Calculated properties

* SnGa₂Ag₉ in P3̄, No. 147, neutral Sn self-interstitial, 36-atom supercell, referenced to the pure elements: MACE-MPA-0 (machine-learned potential) (remark: doubtful: the cell, or its vacuum, may be too small for this result) defect formation enthalpy ΔHf 1.5 eV
* CuCl in Pa-3, Br substituting for Cl, 1 in 16: PBE+D3(BJ) theoretical largest gap near EF 0.564 eV, theoretical HOMO-LUMO energy gap ΔEHL 0.564 eV; vs experiment: undoped CuCl (phase not stated): band gap 3.4 eV (4.2 K, direct)
* NiCoSi₄ in R3̄m, No. 166, neutral Si-on-Ni antisite defect, 24-atom supercell, referenced to the pure elements: GGA-PBEsol defect formation enthalpy ΔHf 3.1 eV
* B20 RhSi in P213, Ga substituting for Si, 1 in 16: DFT-LDA theoretical HOMO-LUMO energy gap ΔEHL 0.000 eV
* Ta₂LuYO₈ in P2, No. 3: GGA-PBE directionally averaged hole effective mass (harmonic mean) 3.113 m₀, Hill shear modulus 50.59 GPa, polycrystalline Young's modulus (Hill) 127.3 GPa, maximum zone-centre vibrational frequency of the computational cell 788.6 cm^-1, energy relative to the composition-weighted average of YTaO₄ and LuTaO₄ in their P2/c forms 2.922 meV/atom, Poisson's ratio (Voigt–Reuss–Hill average) 0.258
* AuAlSe2 in Pmn21: HSE06@PBE theoretical band-gap energy 1.0 eV
* AlGaInP₃(010) slab in Imm2, No. 44, film thickness 8.0 Å: HSE06@PBE theoretical minimum direct energy gap 2.344 eV
* Na3LiTa4O12 in R32: SevenNet-0 (machine-learned potential) Hill shear modulus 66.70 GPa, polycrystalline Young's modulus (Hill) 170.9 GPa, maximum zone-centre vibrational frequency of the computational cell 913.2 cm^-1, energy relative to the composition-weighted average of LiTaO₃ and NaTaO₃ in their R3̄c forms 11.66 meV/atom, Poisson's ratio (Voigt–Reuss–Hill average) 0.281, isotropic aggregate VP 5.638 km s⁻¹
* MnNbGe(101̄0) slab in P6̄2m, No. 189, film thickness 5.5 Å: GGA-PBE (remark: doubtful: it includes the strain energy of another functional's geometry) surface energy per unit area 2.2 J/m^2
* δ1-molybdenum mononitride(112̄0) slab, film thickness 8.6 Å: GGA-PBEsol vacuum work function 4.4 eV; vs experiment: MoN (phase not stated): work function 5.33 eV (capacitor top electrode material)
* Ge₄Se₃S, isolated sheet: WC E_vac − E_VBM 4.5 eV
* CuAlTi₂ in P4/mmm, No. 123, neutral H interstitial defect, calculated in a cell of 32 atoms: GGA-PBEsol largest displacement of a host atom 0.069 Å
* Ni₃Ru(001) slab in Pmmn, No. 59, film thickness 8.6 Å: DFT-LDA (remark: doubtful: it includes the strain energy of another functional's geometry) surface energy per unit area 3.0 J/m^2
* Al₃NAs₂ in I4̄m2, No. 119: HSE06@PBE theoretical minimum direct energy gap 0.904 eV
* AlInS₃ in R3c, No. 161, Br substituting for S, 1 out of 18: PBE+D3(BJ) (remark: doubtful: it includes the strain energy of another functional's geometry) energy of substitution 1.0 eV
* MoPt2-type Ni₂V(001) slab, film thickness 7.5 Å: WC (remark: doubtful: it includes the strain energy of another functional's geometry) surface energy per unit area 3.1 J/m^2